DD-PBE0 on HSE06 geometries gives the Ge–Ca complex (GeAl–CaAl) in α-Al2O3 (charge +1, spin 1/2, about C1 symmetry, nucleus: Al with 6 O at 1.80 to 2.18 Å, 2.18 Å from the atom with the most spin) (remark: the isotropic part lacks core polarization) an isotropic ²⁷Al hyperfine coupling a of -26.0 MHz and an axial ²⁷Al hyperfine coupling b (A∥ = a + 2b) of 0.56 MHz.
PBEsol on HSE06 geometries predicts that Zr on Al's site next to Zr on Al's site in wurtzite AlN (space group P63mc) (charge -1, spin 1/2, about Cs symmetry, nucleus: Al with 4 N at 1.88 to 1.90 Å, 5.4 Å from the atom with the most spin, mean of 2 alike) (remark: the isotropic part lacks core polarization) has an isotropic ²⁷Al hyperfine coupling a of 5.98 MHz and an axial ²⁷Al hyperfine coupling b (A∥ = a + 2b) of 0.39 MHz.